Calculated properties

optB88-vdW predicts that a (11-20) slab of BeSiP₂ (thickness ≈ 11 Å, indices referred to the ordered cell, Sb substituted for the outermost P) has an ionization potential of 5.16 eV.

DFT-PBE gives the (110) facet of AgCuNiSn in F-43m (8.9 Å thick film) a surface energy of 0.72 J/m².

PET-OMat-S (machine-learned potential) gives Al3GaP2As2 in R3m a highest zone-centre vibration of the computed cell of 439.8 cm⁻¹.

DFT-PBE gives VMoNi₄ in C2/m a density of states within about 0.2 eV of the Fermi level of 0.796 states/eV per atom.